DFT results

Formula; Symmetry; System; Method; Remark; Result
bare Si(001) slab with the (2×1) reconstruction; -; band of the Ge-H stretch of GeH bonded to three Si (one mode per cell) at the reacting site after the step GeH4(g) → GeH3* + H* (at neighbouring atoms of two dimers in one row (bare Ge and bare Ge)), lateral cell size 2.4 nm²; PBEsol; the product may have lower forms; harmonic vibrational frequency 1992 cm-1
wurtzite GaN; -; Nᵢ center, charge +2, C1 but nearly Cs symmetry, local vibrational mode: the 2nd highest of 3, mostly of atoms other than the defect's N, in a phonon gap; HSE06 at r2SCAN's lattice; its lab check passed, but had no case like this; harmonic frequency 473 cm-1
otherwise H-covered Ge(001)-2×1, with its top layer of Si; -; "band of the Si-H stretch of SiH2 bonded to two Ge (the higher in wavenumber of 2 such; one mode per cell) at the reacting site before the step Cl* + H* → HCl(g) (with both atoms from the first of two neighbouring top atoms that aren't dimerised (SiH-Cl and SiH-H); each site atom also has an outer H), 2.6 nm² cell"; PBEsol; -; harmonic vibrational frequency 2140 cm-1
alpha-Al₂O₃; R-3c; N_O-N_O associate, charge 0, C1 symmetry, local vibrational mode: the only one, shared by the defect's N and N; RPBE at r2SCAN's lattice; "its lab check passed, but had no case like this; may lie within the host's longitudinal optical band"; harmonic frequency 898 cm-1
gaseous GeHFCl⁺; -; singlet, cation of: chlorofluorogermyl radical; ωB97X-D3(BJ); -; "harm. freq. (mode 1/6, ascending) 204 cm-1; harm. freq. (mode 2/6, ascending) 496 cm-1; harm. freq. (mode 3/6, ascending) 544 cm-1; harm. freq. (mode 4/6, ascending) 680 cm-1; harm. freq. (mode 5/6, ascending) 834 cm-1; harm. freq. (mode 6/6, ascending) 2282 cm-1"
β-Si₃N₄(0001) with 6.0 NH₂/nm² and 6.0 NH/nm²; -; "band of the Mo-F stretch of F bonded to Mo (2 modes per cell) at the reacting site after the step N-MoF5* + N2H4 → N-MoF4(NHNH2)* + HF (earlier: MoF6 binds at N-H and loses F as HF; one surface proton had also moved), lateral cell size 1.5 nm²"; r2SCAN+rVV10; "such values missed their lab check in r2SCAN+rVV10; the product may have lower forms; less sure, as it couples to atoms that were held"; "intensity-weighted mean harmonic frequency 547 cm-1; harmonic freq. (deuterated, H → D) 536 cm-1"
α-cristobalite SiO2(101) with 4.9 NH2 per nm²; -; "band of the symmetric Si-C stretch of CH3 bonded to Si (mixed with the bend of NH bonded to two Si; one mode per cell) at the reacting site after the step N-H* + SiMe3(NMe2) → N-SiMe3* + HNMe2, 1.6 nm² cell"; rev-vdW-DF2; "such values missed their lab check in r2SCAN+rVV10; one of several forms of this termination; the product may have lower forms; less sure, as it couples to atoms that were held"; harmonic vibrational frequency 606 cm-1
hydroxylated wurtzite ZnO(0001) surface at a bridging OH coverage of 5.6 nm⁻²; -; band of the umbrella of CH3 bonded to Si (3 modes per cell) at the reacting site after the step O-H* + SiMe3(NMe2) → O-SiMe3* + HNMe2, lateral cell size 1.1 nm²; PBEsol; "such values missed their lab check in r2SCAN+rVV10; the slab has an unscreened polarization field; the product may have lower forms"; intensity-weighted mean harmonic frequency 1191 cm-1